First-principles data

EuN7RaSi4 in No. 186, 151Eu Mössbauer spectrum by DFT (r2SCAN) => isomer shift against EuF3 (Eu) 2.6 mm/s
AgCeEuTe3 in No. 63, 151Eu Mössbauer spectrum by r²SCAN+rVV10 => isomer shift against EuF3 (Eu) -13.1 mm/s, quadrupole coupling (Eu) -7.75 mm/s, field gradient Vzz (Eu) -6.17 ×10²¹ V/m², field gradient's asymmetry (Eu) 0.05
Br4EuLi in No. 88, 151Eu Mössbauer spectrum by r²SCAN+rVV10 => isomer shift against EuF3 (Eu) -4.3 mm/s
EuOsIrSi2 in I-4m2, 151Eu Mössbauer spectrum by DFT (r2SCAN) => isomer shift against EuF3 (Eu) -6.4 mm/s, quadrupole coupling (Eu) -19.87 mm/s, field gradient Vzz (Eu) -15.8 ×10²¹ V/m², field gradient's asymmetry (Eu) 0.00
Eu2BN2Br in R-3m, 151Eu Mössbauer spectrum by DFT (r2SCAN) => isomer shift against EuF3 (Eu) -11.3 mm/s, quadrupole coupling (Eu) 24.59 mm/s, field gradient Vzz (Eu) 19.6 ×10²¹ V/m², field gradient's asymmetry (Eu) 0.00
C6H14ClEuN10O7 in No. 2, 151Eu Mössbauer spectrum by r²SCAN+rVV10 => isomer shift against EuF3 (Eu) 0.6 mm/s
KEuSiS4 in P21, 151Eu Mössbauer spectrum by DFT (r2SCAN) => isomer shift against EuF3 (Eu) -3.4 mm/s
EuLiPSe4 in No. 40, 151Eu Mössbauer spectrum by r²SCAN+rVV10 => isomer shift against EuF3 (Eu) -12.3 mm/s, quadrupole coupling (Eu) -13.66 mm/s, field gradient Vzz (Eu) -10.9 ×10²¹ V/m², field gradient's asymmetry (Eu) 0.14
B3Eu4LiN6 in No. 229, 151Eu Mössbauer spectrum by DFT (r2SCAN) => isomer shift against EuF3 (Eu) -10.3 mm/s, quadrupole coupling (Eu) -22.70 mm/s, field gradient Vzz (Eu) -18.1 ×10²¹ V/m², field gradient's asymmetry (Eu) 0.00
AsEu2OSbSr2 in No. 107, 151Eu Mössbauer spectrum by r²SCAN+rVV10 => isomer shift against EuF3 (Eu) -8.9 mm/s, quadrupole coupling (Eu) -31.96 mm/s, field gradient Vzz (Eu) -25.4 ×10²¹ V/m², field gradient's asymmetry (Eu) 0.16
EuKO12P4 in No. 4, 151Eu Mössbauer spectrum by DFT (r2SCAN) => isomer shift against EuF3 (Eu) 1.3 mm/s
NaEuAs2O7 in C2, 151Eu Mössbauer spectrum by DFT (r2SCAN) => isomer shift against EuF3 (Eu) 2.1 mm/s
Ce2EuSi2S8 in Cc, 151Eu Mössbauer spectrum by DFT (r2SCAN) => isomer shift against EuF3 (Eu) -12.5 mm/s, quadrupole coupling (Eu) -12.26 mm/s, field gradient Vzz (Eu) -9.75 ×10²¹ V/m², field gradient's asymmetry (Eu) 0.45
CuEuS2ScSe in No. 63, 151Eu Mössbauer spectrum by DFT (r2SCAN) => isomer shift against EuF3 (Eu) -12.3 mm/s, quadrupole coupling (Eu) 6.39 mm/s, field gradient Vzz (Eu) 5.08 ×10²¹ V/m², field gradient's asymmetry (Eu) 0.86
Ca3EuO12Ti4 in No. 6, 151Eu Mössbauer spectrum by DFT (r2SCAN) => isomer shift against EuF3 (Eu) -8.1 mm/s
BaEuI4 in No. 15, 151Eu Mössbauer spectrum by r²SCAN+rVV10 => isomer shift against EuF3 (Eu) -13.6 mm/s, quadrupole coupling (Eu) -6.01 mm/s, field gradient Vzz (Eu) -4.79 ×10²¹ V/m², field gradient's asymmetry (Eu) 0.36
CaEuTe2 in No. 166, 151Eu Mössbauer spectrum by r²SCAN+rVV10 => isomer shift against EuF3 (Eu) -12.1 mm/s, quadrupole coupling (Eu) -0.49 mm/s, field gradient Vzz (Eu) -0.39 ×10²¹ V/m², field gradient's asymmetry (Eu) 0.00
Cs2EuCl5 in Pnma, 151Eu Mössbauer spectrum by r²SCAN+rVV10 => isomer shift against EuF3 (Eu) 0.6 mm/s
Ag2EuGeSe4 in No. 23, 151Eu Mössbauer spectrum by r²SCAN+rVV10 => isomer shift against EuF3 (Eu) -13.7 mm/s, quadrupole coupling (Eu) -7.16 mm/s, field gradient Vzz (Eu) -5.70 ×10²¹ V/m², field gradient's asymmetry (Eu) 0.08
EuAm3V4O16 in P-4m2, 151Eu Mössbauer spectrum by DFT (r2SCAN) => isomer shift against EuF3 (Eu) -3.2 mm/s
Ba2EuReO6 in I4/m, 151Eu Mössbauer spectrum by DFT (r2SCAN) => isomer shift against EuF3 (Eu) -4.4 mm/s
CEu2O5 in No. 63, 151Eu Mössbauer spectrum by DFT (r2SCAN) => isomer shift against EuF3 (Eu) 0.9 mm/s
CuEu in No. 221, 151Eu Mössbauer spectrum by DFT (r2SCAN) => isomer shift against EuF3 (Eu) -5.4 mm/s, quadrupole coupling (Eu) 0.00 mm/s
EuGeKSe4 in No. 11, 151Eu Mössbauer spectrum by r²SCAN+rVV10 => isomer shift against EuF3 (Eu) -8.1 mm/s, quadrupole coupling (Eu) 10.53 mm/s, field gradient Vzz (Eu) 8.38 ×10²¹ V/m², field gradient's asymmetry (Eu) 0.44